{"compound": "CaCrOS", "space_group": "Cmc21, #36", "method": "HSE", "remark": "doubtful", "net magnetization [μ_B/atom]": 0.0}
{"compound": "Sn4GeS5", "space_group": "I4, #79", "method": "r²SCAN", "electron band mass [m0]": 0.25}
{"compound": "Rh3Ga", "space_group": "P63/mmc, #194", "method": "GGA-PBEsol", "K0 [GPa]": 246}
{"compound": "Sn3GeS2Se6", "space_group": "P3m1, #156", "method": "optPBE-vdW", "remark": "doubtful: the gap is so narrow that the bands may be crossed or inverted", "computed band gap [eV]": 0.1}